Pbam Y4C5(010) on Pbca ZnSb(001); r²SCAN+rVV10; shortest nearest-neighbor distance across the interface 2.03 angstrom
FeCo(110) on top of cubic CdS(110); r²SCAN+rVV10 (remark: this method failed a lab check: work of separation); work of separation 1.88 J/m²
OsAl2 (I4/mmm); an optimally tuned hybrid (PBE-based); tuned amount of Fock exchange in the short range 13.5 %; quadratic spread of the Wannier function used to tune the functional 2.67 Å²
CaFeAl4 (Pmma, no. 51); r²SCAN; mean atomic volume 17.8 Å³ per atom
PbTe(110) on top of GdScO3(001); r²SCAN+rVV10; work of separation 0.674 J/m²; shortest nearest-neighbor distance across the interface 2.33 angstrom; interface dipole 0.643 eV
Mg(0001) on top of Ag2BaSnSe4(010); r²SCAN+rVV10 (remark: this method failed a lab check: work of separation); work of separation 1.06 J/m²
Al(100) deposited on MgBe2N2(10-11); r²SCAN+rVV10 with HSE06 band edges (remark: this method failed a lab check: a barrier's change between two metals on one substrate); barrier height ΦBn 3.32 eV; barrier height ΦBp 2.10 eV
ZrTe2(0001) on top of body-centered cubic W(111), fit 4; r²SCAN+rVV10; work of separation 1.67 J/m²; shortest nearest-neighbor distance across the interface 2.57 angstrom; ΔΦ (ZrTe2 relative to W) 0.718 eV